A neutral vacancy on the In sublattice (V$_{In}$) (site 6 of 6) in As$_2$In$_6$N$_3$P [No. 8] (36-atom supercell, referenced to the pure elements) was studied in hybrid DFT (HSE06) (remark: doubtful: it includes the strain energy of another functional's geometry), where its formation energy equals 3.0 eV.
Within DFT-LDA, a neutral vacancy on the Si sublattice (V$_{Si}$) (site 5 of 6) in ordered Sn$_{0.125}$Ge$_{0.125}$Si$_{0.75}$ [No. 156] (32-atom supercell, referenced to the pure elements) (remark: doubtful: it includes the strain energy of another functional's geometry) is found to have a formation energy of 2.5 eV.
Within DFT-LDA, a neutral vacancy on the Al sublattice (V$_{Al}$) (next to 4 Sb) in ordered AlP$_{0.2}$As$_{0.2}$Sb$_{0.6}$ [No. 160] (40-atom supercell, referenced to the pure elements) (remark: doubtful) is found to have a formation energy of 2.2 eV.
Neutral Tl on the Ba site (Tl$_{Ba}$) in Ba$_2$Cl$_2$PTl [No. 187] (24-atom supercell, referenced to the pure elements) was studied in SevenNet-0 (machine-learned potential), where its formation energy equals 2.3 eV.
A neutral Cd-on-Pb antisite (site 2 of 4) in Pb4Cd2SnTe7 [Cm] (42-atom cell, from the pure elements) was studied in DFT (PBEsol), where its formation energy equals 0.2 eV.
Within DFT-LDA, a neutral vacancy on the Zn sublattice (V$_{Zn}$) (site 2 of 2) in AgCuZn$_2$ [No. 119] (36-atom supercell, referenced to the pure elements) (remark: doubtful: it includes the strain energy of another functional's geometry) is found to have a formation energy of 0.9 eV.
Neutral Ga on the Sb site (Ga$_{Sb}$) in Ca$_4$GaSb [No. 123] (24-atom supercell, referenced to the pure elements) was studied in DFT (r2SCAN), where its formation energy equals 2.6 eV.
Within TM, neutral Se on the Te site (Se$_{Te}$) in Pt$_3$S$_2$Se$_2$Te$_2$ [No. 12] (27-atom supercell, referenced to the pure elements) (remark: doubtful: it includes the strain energy of another functional's geometry) is found to have a formation energy of -0.1 eV.
A neutral vacancy on the S sublattice (V$_{S}$) (5-fold site) in CaK$_2$S$_4$Sn$_2$ [No. 12] (27-atom supercell, referenced to the pure elements) was studied in mBEEF (remark: doubtful: it includes the strain energy of another functional's geometry), where its formation energy equals 2.9 eV.
A neutral vacancy on the S sublattice (V$_{S}$) in ordered ZnS$_{0.25}$Te$_{0.75}$ [No. 1] (32-atom supercell, referenced to the pure elements) was studied in PET-MAD-S 1.6 (machine-learned potential), where its formation energy equals 3.8 eV.
Within rev-vdW-DF2, the neutral In self-interstitial (In$_{i}$) in Al$_4$Ca$_2$InPt$_3$ [No. 115] (30-atom supercell, referenced to the pure elements) (remark: doubtful: it includes the strain energy of another functional's geometry) is found to have a formation energy of 1.7 eV.
A neutral Rb vacancy (site 2 of 2) in Rb4KI5 [Immm] (30-atom cell, from the pure elements) was studied in r2SCAN+rVV10 (remark: doubtful: it includes the strain energy of another functional's geometry), where its formation energy equals 5.0 eV.
Within rMS-RPBEl, neutral Ru on the I site (Ru$_{I}$) (site 2 of 5) in I$_{10}$RuY$_6$ [No. 2] (34-atom supercell, referenced to the pure elements) (remark: doubtful: it includes the strain energy of another functional's geometry) is found to have a formation energy of 4.3 eV.
A neutral vacancy on the Zr sublattice (V$_{Zr}$) in Co$_5$Zr [No. 216] (24-atom simulation cell, Co-rich chemical potentials) was studied in DFT (r2SCAN), where its formation energy equals 3.0 eV.
A neutral Y-on-Sc antisite (site 2 of 2) in YSc3Al2N6 [C2/m] (36-atom cell, from the pure elements) was studied in DFT-LDA (remark: doubtful: it includes the strain energy of another functional's geometry), where its formation energy equals 0.6 eV.
Within DFT (PBEsol), a neutral vacancy on the Sc sublattice (V$_{Sc}$) in InSc$_3$ [No. 221] (32-atom simulation cell, Sc-rich chemical potentials) is found to have a formation energy of 1.4 eV.